According to r2SCAN meta-GGA, a Ga atom (bonded to 4 O; 3.96 Å from the defect) at an O vacancy holding two H (charge +2; as one H on metal and a hydroxyl; the missing O was bonded to 2 In and 1 Zn; nearest metals In at 2.0 Å, Zn at 2.5 Å, Zn at 2.8 Å, Zn at 3.7 Å and Ga at 4.0 Å) in InGaZnO<sub>4</sub> (amorphous, low density, 4.75 g/cm³) (remark: such values missed their lab check; a learned potential made the glass; includes a lasting rearrangement of the glass; the sign means little, as η is near 1) has a NQCC C_Q for Ga-71 of 21.8 MHz and an asymmetry parameter η of the electric field gradient tensor of 0.94.